Simulation summary

[PBEsol on HSE06 geometries] HfSiO4 (space group I41/amd), Cu on Hf's site, charge 0, spin 3/2, about Cs symmetry (remark: a lower, rearranged state exists; the ground state is unsure): net spin on all the Cu atoms = 0.94 electrons, net spin on all the Hf atoms = 0.00 electrons, net spin on all the O atoms = 2.06 electrons, net spin on all the Si atoms = 0.01 electrons
[r²SCAN on HSE06 geometries] wurtzite ZnO, Cu_Zn-Li_Zn associate, net charge -1, electron spin 1/2, roughly Cs local symmetry: net spin on all the Cu atoms = 0.69 electrons, net spin on all the Li atoms = 0.00 electrons, net spin on all the O atoms = 0.29 electrons, net spin on all the Zn atoms = 0.02 electrons